## Zn5STe4 (space group R3m)
Stillinger-Weber (force field) results
GH: 26.77 GPa
aggregate Young's modulus Y (VRH): 71.15 GPa
elastic tensor component C11: 115.5 GPa
elastic tensor component C12: 57.04 GPa
elastic tensor component C13: 45.31 GPa
elastic tensor component C33: 101.3 GPa

## Ba2Br6NaTl (space group R3, rhombohedral)
GGA-PBEsol results
GH: 4.10 GPa
aggregate Young's modulus Y (VRH): 11.37 GPa
elastic tensor component C11: 24.45 GPa
elastic tensor component C12: 16.93 GPa
elastic tensor component C13: 13.80 GPa

## Al4NP3 (space group P-4m2, tetragonal)
SevenNet-l3i5+D3(BJ) (machine-learned potential) results
GH: 44.08 GPa
aggregate Young's modulus Y (VRH): 115.0 GPa
elastic tensor component C11: 166.0 GPa
elastic tensor component C12: 60.25 GPa
elastic tensor component C13: 80.93 GPa
elastic tensor component C33: 113.7 GPa

## AsMgSbSn (space group R3m, rhombohedral)
GGA-PBEsol results
GH: 16.01 GPa
aggregate Young's modulus Y (VRH): 42.31 GPa
elastic tensor component C11: 77.59 GPa
elastic tensor component C12: 35.97 GPa
elastic tensor component C13: 19.23 GPa
elastic tensor component C33: 59.18 GPa

## Cu2MgSiTe4 (space group I-42m)
PET-OMat-S (machine-learned potential) results
GH: 19.56 GPa
aggregate Young's modulus Y (VRH): 51.66 GPa
elastic tensor component C11: 65.62 GPa
elastic tensor component C12: 40.40 GPa
elastic tensor component C13: 40.18 GPa
elastic tensor component C33: 60.09 GPa

## LaScNi2Al2 (space group P-3m1)
MACE-MPA-0 (machine-learned potential) results
GH: 31.66 GPa
aggregate Young's modulus Y (VRH): 82.02 GPa
elastic tensor component C11: 140.2 GPa
elastic tensor component C12: 64.22 GPa
elastic tensor component C13: 31.11 GPa
elastic tensor component C33: 92.46 GPa

## Ru2HfSi (space group P4/mmm)
GGA-PBEsol results
GH: 120.1 GPa
aggregate Young's modulus Y (VRH): 309.9 GPa
frequency of the highest optical mode at Γ in the computed cell: 278.5 cm-1
VRH Poisson's ratio: 0.290
longitudinal wave velocity of the polycrystalline aggregate: 5.854 km/s
isotropic aggregate VS: 3.182 km/s

## BiLaO6Ru (space group P312, trigonal)
GGA-PBEsol results
GH: 47.22 GPa
aggregate Young's modulus Y (VRH): 125.7 GPa
elastic tensor component C11: 220.7 GPa
elastic tensor component C12: 121.3 GPa
elastic tensor component C13: 90.91 GPa
elastic tensor component C33: 130.6 GPa

## Au3CsRb2 (space group P4/mmm, tetragonal)
GGA-PBEsol results
GH: 8.58 GPa
aggregate Young's modulus Y (VRH): 21.81 GPa
elastic tensor component C11: 23.64 GPa
elastic tensor component C12: 12.03 GPa
elastic tensor component C13: 12.28 GPa

## ordered Cd0.8Hg0.2Te (space group R3m, rhombohedral)
Stillinger-Weber (force field) results
GH: 18.73 GPa
aggregate Young's modulus Y (VRH): 49.00 GPa
elastic tensor component C11: 69.74 GPa
elastic tensor component C12: 30.23 GPa
elastic tensor component C13: 27.73 GPa
elastic tensor component C33: 72.13 GPa

## As6Ga5In (space group P3m1, trigonal)
GFN1-xTB (tight binding) results
GH: 27.31 GPa
aggregate Young's modulus Y (VRH): 70.95 GPa
elastic tensor component C11: 97.79 GPa
elastic tensor component C12: 41.42 GPa
elastic tensor component C13: 31.75 GPa
elastic tensor component C33: 124.4 GPa

## RbAgInF6 (space group C2)
GGA-PBEsol results
GH: 9.60 GPa
aggregate Young's modulus Y (VRH): 25.52 GPa
VRH Poisson's ratio: 0.329
longitudinal wave velocity of the polycrystalline aggregate: 3.049 km/s
isotropic aggregate VS: 1.539 km/s
Debye characteristic temperature from elastic data: 191.8 K